Crystal  System  Functional  Remark  Result
amorphous In-Ga-Zn oxide (In:Ga:Zn = 5:1:6)  O atom (neighbours In at 2.06 Å (which has 5 O), In at 2.07 Å (6 O), In at 2.11 Å (6 O)), defect-free, quenched sample 6, 1 eV broadening, energy scale calibrated to ZnO's measured peak  r2SCAN with half a core hole  such values missed their lab check; a learned potential made the glass  photon energy at which the O K-edge absorption cross section first reaches 0.25 Mb 531.23 eV; O K-edge XAS centroid (528–548 eV) 538.63 eV; photon energy of the 1st of 3 absorption maxima at the oxygen K edge 533.6 eV; energy of the 2nd of 3 maxima in the oxygen K-edge X-ray absorption spectrum 538.9 eV; O K-edge XAS peak energy E_peak (3rd of 3) 545.2 eV
amorphous In-Ga-Zn-O (In:Ga:Zn = 1:2:1)  O atom (of a hydroxyl; neighbours Ga at 1.89 Å (which has 4 O), Ga at 1.97 Å (5 O); H at 0.984 Å; 0.98 Å from the defect) at interstitial H (charge +1; as a hydroxyl; nearest metals Ga at 2.3 Å, Ga at 2.4 Å, In at 2.8 Å, Ga at 2.9 Å and In at 3.0 Å), convolved with a 1 eV broadening function, energies calibrated on the observed peak of ZnO  r2SCAN with half a core hole  such values missed their lab check; a learned potential made the glass; includes a lasting rearrangement of the glass  photon energy at which the O K-edge absorption cross section first reaches 0.25 Mb 534.52 eV; O K-edge XAS centroid (528–548 eV) 540.19 eV; photon energy of the 1st of 2 absorption maxima at the oxygen K edge 538.9 eV; energy of the 2nd of 2 maxima in the oxygen K-edge X-ray absorption spectrum 542.1 eV
reduced-density amorphous InGaZnO4 (ρ = 4.75 g cm⁻³)  O atom (neighbours Ga at 1.84 Å (which has 4 O), In at 2.09 Å (4 O), In at 2.14 Å (5 O); 2.75 Å from the defect) at an O vacancy (charge +2; the missing O was bonded to 2 In and 1 Ga; nearest metals In at 2.1 Å, In at 2.3 Å, Ga at 2.7 Å, Ga at 3.3 Å and Ga at 3.9 Å), convolved with a 1 eV broadening function, energies calibrated on the observed peak of ZnO  r2SCAN with half a core hole  such values missed their lab check; a learned potential made the glass  photon energy at which the O K-edge absorption cross section first reaches 0.25 Mb 531.44 eV; O K-edge XAS centroid (528–548 eV) 538.67 eV; photon energy of the 1st of 3 absorption maxima at the oxygen K edge 533.5 eV; energy of the 2nd of 3 maxima in the oxygen K-edge X-ray absorption spectrum 537.5 eV; O K-edge XAS peak energy E_peak (3rd of 3) 547.1 eV
amorphous In-Ga-Zn-O (In:Ga:Zn = 1:4:1)  O atom (neighbours Ga at 1.81 Å (which has 4 O), Ga at 1.82 Å (4 O), Zn at 2.03 Å (5 O)), melt-quench model no. 3, without defects, 1 eV smearing, energy calibration from the experimental ZnO peak position  r2SCAN with a full core hole  such values missed their lab check; a learned potential made the glass  photon energy at which the O K-edge absorption cross section first reaches 0.25 Mb 532.51 eV; O K-edge XAS centroid (528–548 eV) 538.90 eV; photon energy of the 1st of 3 absorption maxima at the oxygen K edge 535.6 eV; energy of the 2nd of 3 maxima in the oxygen K-edge X-ray absorption spectrum 539.3 eV; O K-edge XAS peak energy E_peak (3rd of 3) 545.2 eV
amorphous oxide of In and Ga in the atomic ratio 1:2  O atom (neighbours Ga at 1.86 Å (which has 4 O), Ga at 1.87 Å (5 O), Ga at 1.91 Å (4 O); 3.06 Å from the defect) at an O vacancy (charge +2; the missing O was bonded to 2 Ga; nearest metals Ga at 1.9 Å, Ga at 2.7 Å, Ga at 2.8 Å, In at 2.8 Å and Ga at 3.1 Å), convolved with a 1 eV broadening function, energies calibrated on the observed peak of ZnO  r2SCAN with a full core hole  such values missed their lab check; a learned potential made the glass  photon energy at which the O K-edge absorption cross section first reaches 0.25 Mb 533.22 eV; O K-edge XAS centroid (528–548 eV) 539.04 eV; photon energy of the 1st of 2 absorption maxima at the oxygen K edge 534.9 eV; energy of the 2nd of 2 maxima in the oxygen K-edge X-ray absorption spectrum 538.7 eV
amorphous oxide of Ga and Zn in the atomic ratio 1:5  O atom (neighbours Ga at 1.84 Å (which has 4 O), Zn at 1.90 Å (3 O), Zn at 1.95 Å (4 O); 2.86 Å from the defect) at an O vacancy (charge 0; the missing O was bonded to 4 Zn; nearest metals Zn at 1.6 Å, Zn at 1.7 Å, Zn at 1.7 Å, Zn at 2.0 Å and Zn at 3.1 Å), convolved with a 1 eV broadening function, energies calibrated on the observed peak of ZnO  r2SCAN with half a core hole  such values missed their lab check; a learned potential made the glass  photon energy at which the O K-edge absorption cross section first reaches 0.25 Mb 531.49 eV; O K-edge XAS centroid (528–548 eV) 539.01 eV; photon energy of the 1st of 3 absorption maxima at the oxygen K edge 536.6 eV; energy of the 2nd of 3 maxima in the oxygen K-edge X-ray absorption spectrum 538.8 eV; O K-edge XAS peak energy E_peak (3rd of 3) 542.7 eV
amorphous In-Ga-Zn-O (In:Ga:Zn = 1:3:6)  O atom (of a hydroxyl; neighbours Ga at 1.93 Å (which has 4 O), Zn at 2.09 Å (4 O); H at 0.971 Å; 0.97 Å from the defect) at interstitial H (charge +1; as a hydroxyl; nearest metals Ga at 2.5 Å, Zn at 2.6 Å, In at 3.0 Å, Zn at 3.0 Å and Zn at 3.1 Å), convolved with a 1 eV broadening function, energies calibrated on the observed peak of ZnO  r2SCAN with half a core hole  such values missed their lab check; a learned potential made the glass  photon energy at which the O K-edge absorption cross section first reaches 0.25 Mb 534.09 eV; O K-edge XAS centroid (528–548 eV) 539.86 eV; oxygen K-shell absorption peak energy E_p (only peak) 537.3 eV
amorphous oxide of In and Zn in the atomic ratio 5:1  O atom (neighbours Zn at 1.88 Å (which has 4 O), In at 2.02 Å (5 O), In at 2.08 Å (6 O); 3.49 Å from the defect) at an O vacancy (charge +2; the missing O was bonded to 4 In; nearest metals In at 2.3 Å, In at 2.7 Å, In at 2.7 Å, In at 2.9 Å and In at 3.5 Å), convolved with a 1 eV broadening function, energies calibrated on the observed peak of ZnO  r2SCAN with a full core hole  such values missed their lab check; a learned potential made the glass; includes a lasting rearrangement of the glass  photon energy at which the O K-edge absorption cross section first reaches 0.25 Mb 531.35 eV; O K-edge XAS centroid (528–548 eV) 538.72 eV; photon energy of the 1st of 5 absorption maxima at the oxygen K edge 533.4 eV; energy of the 2nd of 5 maxima in the oxygen K-edge X-ray absorption spectrum 536.3 eV; O K-edge XAS peak energy E_peak (3rd of 5) 537.8 eV; location of the 4th of 5 maxima in the O K-edge absorption cross-section 542.6 eV
amorphous oxide of In and Zn in the atomic ratio 2:1  O atom (neighbours Zn at 1.88 Å (which has 3 O), In at 2.04 Å (6 O), In at 2.13 Å (5 O)), melt-quench model no. 6, without defects, 1 eV smearing, energy calibration from the experimental ZnO peak position  r2SCAN with half a core hole  such values missed their lab check; a learned potential made the glass  photon energy at which the O K-edge absorption cross section first reaches 0.25 Mb 531.11 eV; O K-edge XAS centroid (528–548 eV) 538.51 eV; photon energy of the 1st of 3 absorption maxima at the oxygen K edge 533.3 eV; energy of the 2nd of 3 maxima in the oxygen K-edge X-ray absorption spectrum 537.0 eV; O K-edge XAS peak energy E_peak (3rd of 3) 540.4 eV
Ga2O3 with an amorphous structure  O atom (neighbours Ga at 1.85 Å (which has 4 O), Ga at 1.92 Å (5 O), Ga at 1.95 Å (5 O)), melt-quench model no. 8, without defects, 1 eV smearing, energy calibration from the experimental ZnO peak position  r2SCAN with half a core hole  such values missed their lab check; a learned potential made the glass  photon energy at which the O K-edge absorption cross section first reaches 0.25 Mb 532.81 eV; O K-edge XAS centroid (528–548 eV) 539.39 eV; photon energy of the 1st of 3 absorption maxima at the oxygen K edge 536.1 eV; energy of the 2nd of 3 maxima in the oxygen K-edge X-ray absorption spectrum 539.9 eV; O K-edge XAS peak energy E_peak (3rd of 3) 542.2 eV
amorphous In-Ga-Zn-O (In:Ga:Zn = 2:1:1)  O atom (neighbours Ga at 1.91 Å (which has 4 O), Zn at 1.96 Å (4 O), In at 2.24 Å (6 O), In at 2.33 Å (6 O); 2.3 Å from the defect) at an O vacancy (charge +2; the missing O was bonded to 1 In and 2 Ga; nearest metals In at 2.0 Å, Ga at 2.6 Å, Ga at 2.7 Å, Zn at 3.1 Å and Zn at 3.3 Å), convolved with a 1 eV broadening function, energies calibrated on the observed peak of ZnO  r2SCAN with a full core hole  such values missed their lab check; a learned potential made the glass  photon energy at which the O K-edge absorption cross section first reaches 0.25 Mb 531.59 eV; O K-edge XAS centroid (528–548 eV) 538.64 eV; photon energy of the 1st of 4 absorption maxima at the oxygen K edge 533.1 eV; energy of the 2nd of 4 maxima in the oxygen K-edge X-ray absorption spectrum 538.9 eV; O K-edge XAS peak energy E_peak (3rd of 4) 541.3 eV; location of the 4th of 4 maxima in the O K-edge absorption cross-section 545.9 eV
amorphous In-Ga-Zn-O (In:Ga:Zn = 2:1:3)  O atom (neighbours Ga at 1.81 Å (which has 4 O), Zn at 2.01 Å (4 O), Zn at 2.09 Å (4 O), Zn at 2.13 Å (5 O)), melt-quench model no. 5, without defects, 1 eV smearing, energy calibration from the experimental ZnO peak position  r2SCAN with a full core hole  such values missed their lab check; a learned potential made the glass  photon energy at which the O K-edge absorption cross section first reaches 0.25 Mb 532.12 eV; O K-edge XAS centroid (528–548 eV) 538.45 eV; photon energy of the 1st of 3 absorption maxima at the oxygen K edge 534.2 eV; energy of the 2nd of 3 maxima in the oxygen K-edge X-ray absorption spectrum 536.0 eV; O K-edge XAS peak energy E_peak (3rd of 3) 538.0 eV
amorphous In-Ga-Zn oxide (In:Ga:Zn = 3:1:1)  O atom (of a hydroxyl; neighbours Zn at 1.94 Å (which has 4 O), In at 2.29 Å (5 O), In at 2.33 Å (6 O); H at 0.969 Å; 0.97 Å from the defect) at interstitial H (charge +1; as a hydroxyl; nearest metals Zn at 2.3 Å, Zn at 2.5 Å, In at 2.6 Å, In at 2.8 Å and In at 2.8 Å), 1 eV broadening, energy scale calibrated to ZnO's measured peak  LAK with a full core hole on r2SCAN geometries  such values missed their lab check; a learned potential made the glass; includes a lasting rearrangement of the glass  photon energy at which the O K-edge absorption cross section first reaches 0.25 Mb 533.22 eV; O K-edge XAS centroid (528–548 eV) 539.49 eV; photon energy of the 1st of 3 absorption maxima at the oxygen K edge 535.4 eV; energy of the 2nd of 3 maxima in the oxygen K-edge X-ray absorption spectrum 538.1 eV; O K-edge XAS peak energy E_peak (3rd of 3) 545.1 eV
amorphous In-Ga oxide (In:Ga = 1:5)  O atom (neighbours Ga at 1.83 Å (which has 5 O), Ga at 1.83 Å (5 O), Ga at 2.04 Å (5 O)), defect-free, quenched sample 3, 1 eV broadening, energy scale calibrated to ZnO's measured peak  r2SCAN with a full core hole  such values missed their lab check; a learned potential made the glass  photon energy at which the O K-edge absorption cross section first reaches 0.25 Mb 532.58 eV; O K-edge XAS centroid (528–548 eV) 539.00 eV; photon energy of the 1st of 3 absorption maxima at the oxygen K edge 535.0 eV; energy of the 2nd of 3 maxima in the oxygen K-edge X-ray absorption spectrum 540.4 eV; O K-edge XAS peak energy E_peak (3rd of 3) 544.5 eV
amorphous In2O3  O atom (of a hydroxyl; neighbours In at 2.19 Å (which has 6 O), In at 2.32 Å (6 O), In at 2.43 Å (7 O); H at 0.976 Å; 0.98 Å from the defect) at interstitial H (charge +1; as a hydroxyl; nearest metals In at 2.4 Å, In at 2.7 Å, In at 2.7 Å, In at 2.8 Å and In at 2.8 Å), 1 eV broadening, energy scale calibrated to ZnO's measured peak  LAK with a full core hole on r2SCAN geometries  such values missed their lab check; a learned potential made the glass  photon energy at which the O K-edge absorption cross section first reaches 0.25 Mb 533.12 eV; O K-edge XAS centroid (528–548 eV) 539.19 eV; photon energy of the 1st of 3 absorption maxima at the oxygen K edge 534.9 eV; energy of the 2nd of 3 maxima in the oxygen K-edge X-ray absorption spectrum 538.9 eV; O K-edge XAS peak energy E_peak (3rd of 3) 546.3 eV
amorphous oxide of In and Zn in the atomic ratio 1:2  O atom (neighbours Zn at 1.92 Å (which has 3 O), Zn at 1.93 Å (4 O), Zn at 1.97 Å (4 O), Zn at 2.13 Å (5 O); 3.31 Å from the defect) at an O vacancy (charge +2; the missing O was bonded to 1 In and 3 Zn; nearest metals Zn at 2.3 Å, In at 2.4 Å, Zn at 2.8 Å, Zn at 2.9 Å and Zn at 3.0 Å), convolved with a 1 eV broadening function, energies calibrated on the observed peak of ZnO  r2SCAN with half a core hole  such values missed their lab check; a learned potential made the glass  photon energy at which the O K-edge absorption cross section first reaches 0.25 Mb 531.58 eV; O K-edge XAS centroid (528–548 eV) 538.75 eV; photon energy of the 1st of 2 absorption maxima at the oxygen K edge 535.5 eV; energy of the 2nd of 2 maxima in the oxygen K-edge X-ray absorption spectrum 538.6 eV
amorphous oxide of In and Zn in the atomic ratio 1:5  O atom (neighbours Zn at 1.96 Å (which has 4 O), Zn at 1.97 Å (4 O), In at 2.18 Å (6 O), Zn at 2.35 Å (5 O)), melt-quench model no. 6, without defects, 1 eV smearing, energy calibration from the experimental ZnO peak position  r2SCAN with a full core hole  such values missed their lab check; a learned potential made the glass  photon energy at which the O K-edge absorption cross section first reaches 0.25 Mb 531.52 eV; O K-edge XAS centroid (528–548 eV) 538.28 eV; photon energy of the 1st of 3 absorption maxima at the oxygen K edge 533.6 eV; energy of the 2nd of 3 maxima in the oxygen K-edge X-ray absorption spectrum 537.1 eV; O K-edge XAS peak energy E_peak (3rd of 3) 542.8 eV
amorphous In-Ga oxide (In:Ga = 1:1)  O atom (neighbours Ga at 1.85 Å (which has 4 O), Ga at 1.88 Å (5 O), In at 2.21 Å (5 O); 3.9 Å from the defect) at an O vacancy (charge +2; the missing O was bonded to 2 In and 1 Ga; nearest metals In at 2.1 Å, In at 2.7 Å, Ga at 3.0 Å, Ga at 3.0 Å and Ga at 3.2 Å), 1 eV broadening, energy scale calibrated to ZnO's measured peak  r2SCAN with half a core hole  such values missed their lab check; a learned potential made the glass; includes a lasting rearrangement of the glass  photon energy at which the O K-edge absorption cross section first reaches 0.25 Mb 532.19 eV; O K-edge XAS centroid (528–548 eV) 539.14 eV; photon energy of the 1st of 2 absorption maxima at the oxygen K edge 534.8 eV; energy of the 2nd of 2 maxima in the oxygen K-edge X-ray absorption spectrum 539.7 eV
amorphous oxide of In and Zn in the atomic ratio 1:1  O atom (neighbours Zn at 2.02 Å (which has 5 O), In at 2.17 Å (5 O), In at 2.18 Å (5 O), Zn at 2.29 Å (4 O); 2.66 Å from the defect) at an O vacancy (charge 0; the missing O was bonded to 2 In and 2 Zn; nearest metals In at 1.7 Å, In at 2.0 Å, Zn at 2.1 Å, Zn at 2.5 Å and In at 3.6 Å), convolved with a 1 eV broadening function, energies calibrated on the observed peak of ZnO  r2SCAN with a full core hole  such values missed their lab check; a learned potential made the glass  photon energy at which the O K-edge absorption cross section first reaches 0.25 Mb 531.20 eV; O K-edge XAS centroid (528–548 eV) 538.09 eV; photon energy of the 1st of 2 absorption maxima at the oxygen K edge 532.5 eV; energy of the 2nd of 2 maxima in the oxygen K-edge X-ray absorption spectrum 537.3 eV
amorphous oxide of In and Ga in the atomic ratio 3:1  O atom (neighbours In at 2.11 Å (which has 6 O), In at 2.14 Å (5 O), In at 2.15 Å (6 O), In at 2.58 Å (7 O)), melt-quench model no. 7, without defects, 1 eV smearing, energy calibration from the experimental ZnO peak position  LAK with a full core hole on r2SCAN geometries  such values missed their lab check; a learned potential made the glass  photon energy at which the O K-edge absorption cross section first reaches 0.25 Mb 531.37 eV; O K-edge XAS centroid (528–548 eV) 538.26 eV; photon energy of the 1st of 3 absorption maxima at the oxygen K edge 532.7 eV; energy of the 2nd of 3 maxima in the oxygen K-edge X-ray absorption spectrum 537.6 eV; O K-edge XAS peak energy E_peak (3rd of 3) 544.2 eV
amorphous In-Ga-Zn-O (In:Ga:Zn = 2:1:2)  mean spectrum of 8 random O atoms, melt-quench model no. 7, without defects, 1 eV smearing, energy calibration from the experimental ZnO peak position  r2SCAN with half a core hole  such values missed their lab check; a learned potential made the glass  photon energy at which the O K-edge absorption cross section first reaches 0.25 Mb 531.72 eV; O K-edge XAS centroid (528–548 eV) 538.78 eV; photon energy of the 1st of 2 absorption maxima at the oxygen K edge 535.1 eV; energy of the 2nd of 2 maxima in the oxygen K-edge X-ray absorption spectrum 538.7 eV
amorphous oxide of In and Zn in the atomic ratio 1:3  O atom (neighbours Zn at 1.95 Å (which has 4 O), Zn at 1.96 Å (4 O), In at 2.10 Å (5 O), Zn at 2.14 Å (4 O)), melt-quench model no. 6, without defects, 1 eV smearing, energy calibration from the experimental ZnO peak position  r2SCAN with a full core hole  such values missed their lab check; a learned potential made the glass  photon energy at which the O K-edge absorption cross section first reaches 0.25 Mb 531.72 eV; O K-edge XAS centroid (528–548 eV) 538.47 eV; photon energy of the 1st of 3 absorption maxima at the oxygen K edge 535.1 eV; energy of the 2nd of 3 maxima in the oxygen K-edge X-ray absorption spectrum 536.7 eV; O K-edge XAS peak energy E_peak (3rd of 3) 539.6 eV
amorphous Ga-Zn oxide (Ga:Zn = 2:1)  O atom (neighbours Ga at 1.84 Å (which has 4 O), Ga at 1.89 Å (3 O), Zn at 2.05 Å (4 O); 2.44 Å from the defect) at an O vacancy (charge 0; the missing O was bonded to 2 Ga and 1 Zn; nearest metals Ga at 1.4 Å, Ga at 1.7 Å, Zn at 2.1 Å, Ga at 3.5 Å and Ga at 3.8 Å), 1 eV broadening, energy scale calibrated to ZnO's measured peak  LAK with a full core hole on r2SCAN geometries  such values missed their lab check; a learned potential made the glass  photon energy at which the O K-edge absorption cross section first reaches 0.25 Mb 531.96 eV; O K-edge XAS centroid (528–548 eV) 538.61 eV; photon energy of the 1st of 3 absorption maxima at the oxygen K edge 533.1 eV; energy of the 2nd of 3 maxima in the oxygen K-edge X-ray absorption spectrum 537.1 eV; O K-edge XAS peak energy E_peak (3rd of 3) 543.3 eV
amorphous oxide of Ga and Zn in the atomic ratio 1:1  O atom (neighbours Ga at 1.81 Å (which has 4 O), Zn at 1.91 Å (4 O), Zn at 1.96 Å (4 O); 2.28 Å from the defect) at an O vacancy (charge +2; the missing O was bonded to 2 Ga and 1 Zn; nearest metals Ga at 2.0 Å, Ga at 2.1 Å, Zn at 2.1 Å, Ga at 2.2 Å and Ga at 3.2 Å), convolved with a 1 eV broadening function, energies calibrated on the observed peak of ZnO  r2SCAN with half a core hole  such values missed their lab check; a learned potential made the glass; includes a lasting rearrangement of the glass  photon energy at which the O K-edge absorption cross section first reaches 0.25 Mb 531.97 eV; O K-edge XAS centroid (528–548 eV) 539.03 eV; photon energy of the 1st of 3 absorption maxima at the oxygen K edge 536.3 eV; energy of the 2nd of 3 maxima in the oxygen K-edge X-ray absorption spectrum 542.3 eV; O K-edge XAS peak energy E_peak (3rd of 3) 547.0 eV